DFT results

Calculations on V6CrGe [P3] with DFT (r2SCAN) yield a cell volume per atom of 13.1 Å³ per atom.
Calculations on the yttrium scandium gold silicide YScAu2Si2 [P3m1, trigonal] with DFT-PBEsol yield a cell volume per atom of 18.5 Å³ per atom.
Calculations on Sc3ZnC [Cmcm] with hybrid DFT (HSE06) yield a cell volume per atom of 18.3 Å³ per atom.
With BEEF-vdW, we obtain for intermetallic TiNb [Pmm2, orthorhombic] a cell volume per atom of 17.6 Å³ per atom.